Q: What does HSE06-D3(BJ)//r2SCAN+rVV10 give for the reaction O-[C4H12NSi]* + HfCp(OMe)3 → O-Hf(C5H5)(OMe)2* + [C4H12NSi]OMe (HfCp(OMe)3 = (cyclopentadienyl)trimethoxohafnium) at a full inhibitor layer of bis(dimethylamino)dimethylsilane (bound by SiMe2(NMe2)2 + H* → SiC4H12N* + C2H7N; 2.1 per nm²), less one molecule per cell, on a-SiO2 with a surface OH coverage of 4.1 per nm² (in-plane cell area 1.45 nm²) (remark: not checked against measurements; from a constrained structure, not a true saddle; one patch of a glass that a learned potential made; the reference layer relaxed to a lower form; the slab has a lower form)?
A: The transition-state energy referenced to the reactants at infinite separation is 0.79 eV and the Ea from the adsorbed state is 1.74 eV.

Q: What does r2SCAN+rVV10//rev-vdW-DF2 give for cyclo[CH(SiI3)CHCHCHCH]* on Si-terminated NiSi2(111) (remark: the same calculation in rev-vdW-DF2 missed its lab check on binding energies)?
A: The harmonic ΔG_ads at 200 °C, 10 Pa is -0.24 eV, the harmonic ΔG_ads at 300 °C, 10 Pa is 0.09 eV and the harmonic ΔG_ads at 400 °C, 10 Pa is 0.41 eV.

Q: What does HSE06-D3//r2SCAN+rVV10 give for AlMe3 adsorbed on a free monolayer of h-BN (molecularly adsorbed at 0.74 per nm²) (remark: not checked against measurements)?
A: The adsorption energy referenced to half a gas-phase Al2Me6 dimer is -0.06 eV.

Task: estimate the RPBE//rev-vdW-DF2 result for the CH3C(CH2)(CH3)NH2* + O* → CH3C(CH)(CH3)NH2* + OH* step on the (110) surface of Mo (remark: not checked against measurements).
Answer: ΔE_rxn (species adsorbed separately) 0.62 eV

Q: What does ωB97M-V//ωB97X-D3(BJ) give for the gas-phase dissociation Te(tBu)F⁺ → Te(tBu) + F⁺ (remark: not checked against measurements)?
A: The dissociation energy at 0 K is 12.96 eV.

Q: What does transition-state theory on r2SCAN+rVV10 give for (cyclopentadienyl)tris(dimethylamido)hafnium adsorbed on a full inhibitor layer of 1,3-dimethylimidazol-2-ylidene (bound by IMe → C5H7N2* + ½ H2; 3.4 per nm²) on bare Cu(111) surface (in-plane cell area 1.48 nm²) (remark: not checked against measurements; with estimated vibrations)?
A: The Arrhenius activation energy Ea,des for desorption of the intact molecule, T = 250 °C is 0.71 eV, the log10 of the prefactor of molecular desorption in s⁻¹ at 250 °C is 19.1, the lg(k_des/s⁻¹), molecular desorption, T = 150 °C is 10.6 and the lg(k_des/s⁻¹), molecular desorption, T = 250 °C is 12.2.

Task: estimate the ωB97M-V//ωB97X-D3(BJ) result for gaseous SnCl4(OMe2) (name: tetrachloro(dimethyl ether)tin).
Answer: cation relaxation energy, E(relaxed) − E(at neutral geometry), for a cation in loosely bound fragments -1.16 eV and ΔE for relaxation of the anion from the neutral geometry to a weakly bound fragment complex -1.22 eV

Task: estimate the r2SCAN with HSE06 band edges result for Ru on Ge's site in diamond-cubic Ge (space group Fd-3m) (in the growth that favours it most, with chemical potentials relative to the elements of -0.82 eV for Ru and 0 eV for Ge) (remark: an unsure finite-size correction; the defect may not keep this charge in a larger cell; not checked against measurements).
Answer: defect formation energy at the valence band maximum (q = -2) 3.46 eV

Task: estimate the HSE06 result for interstitial O in a stack of amorphous Al2O3 between W(110) electrodes with 6.2 more O per nm² (1.3 Å from the electrode's outer plane at interface 2, 8.8×10¹³ per cm²) (remark: one site in one model; not checked against measurements).
Answer: formation energy at the Fermi energy of the electrode, using the O2 molecule as the chemical potential reference -3.89 eV

Q: What does r2SCAN on r2SCAN+rVV10 geometries give for one N2 molecule in non-crystalline ZrO2 (at the migration bottleneck of one glass model, inside a ring with 5 Zr and 5 O members, centred 1.2 Å from the nearest atom before gas insertion, tightest contact 2.25 Å from guest N to host O) (remark: not checked against measurements; a learned potential made the glass; bonds of the glass change; for the intact gas, which may also react with the glass; a lower path may be missing)?
A: The permeation activation energy EP (maximum along the most favorable pathway through the glass, measured from the free gas) is 5.04 eV and the diffusion barrier (highest point on the lowest-barrier path through the glass, relative to the lowest-energy site) is 3.58 eV.

Q: What does PBEsol give for nitrogen-vacancy-assisted migration of nitrogen-site phosphorus in delta-titanium mononitride (path: the lowest for long-range travel) (remark: a rival form or path lies close; not checked against measurements)?
A: The Em(ΔV/V0 = -1.5%, hydrostatic strain) is 3.726 eV, the Em(ΔV/V0 = +1.5%, hydrostatic strain) is 3.367 eV, the activation energy for migration in the most favorable orientation, (001) biaxial strain of -2% is 3.751 eV, the activation energy for migration in the most favorable orientation, (001) biaxial strain of +2% is 2.970 eV, the migration energy at -1% strain under uniaxial stress along [100], most favorable orientation is 3.530 eV and the migration energy at +1% strain under uniaxial stress along [100], most favorable orientation is 3.422 eV.

Task: estimate the scalar-relativistic r2SCAN result for an isolated pair of neutral Mg and Te atoms (lowest electronic state found, classical scattering by the repulsive part of the potential, Te striking Mg at rest, by laboratory energy) (remark: not checked against measurements).
Answer: nuclear stopping cross section per target atom at a projectile energy of 625 eV 643 eV Å², nuclear stopping cross section per target atom at a projectile energy of 1875 eV 1150 eV Å² and nuclear stopping cross section per target atom at a projectile energy of 6250 eV 1950 eV Å²

Task: estimate the rev-vdW-DF2 result for a 0°-aligned H-MoTe2 homobilayer with the top layer's anions over the bottom layer's cations (AbA BcB) (stacking order: bottom → top, anions: uppercase) (remark: not checked against measurements).
Answer: potential step ΔV (upper minus lower vacuum) -58.2 mV, in-plane rigid-layer mode frequency 16.2 cm⁻¹, interlayer breathing mode of rigid layers 24.6 cm⁻¹, K-point splitting of the top two valence bands 68 meV and atom-averaged electrostatic potential of the upper layer minus that of the lower layer -54.7 mV

Task: estimate the r2SCAN-D4//ωB97X-D3(BJ) result for the gas-phase dissociative ionization e⁻ + NiH(dmap) → Ni(dmap)⁺ + H + 2 e⁻ (dmap: 1-dimethylamino-2-propoxo) (remark: not checked against measurements).
Answer: thermochemical onset at 0 K 9.17 eV

Q: What does DD-PBE0 on HSE06 geometries give for the H(i)-Mg(Si) associate in 4H-silicon carbide (4H polytype, charge +1, spin 1, on the quasi-cubic site of Si, about Cs symmetry, nucleus: Mg with 4 C at 2.10 to 2.16 Å, part of the defect, 2.13 Å from the atom with the most spin)?
A: The CQ(²⁵Mg) is -3.16 MHz and the atomic spin population (Voronoi partitioning) is 0.088 electrons.

Task: estimate the r2SCAN+rVV10 result for aniline adsorbed on hydroxylated β-Ga2O3(010), with 5.8 terminal OH and 5.8 bridging OH per nm² (coverage 0.73 per nm², intact).
Answer: net charge of the adsorbed species by Bader partitioning 0.11 e and E_vac(after adsorption) − E_vac(before adsorption) -0.42 eV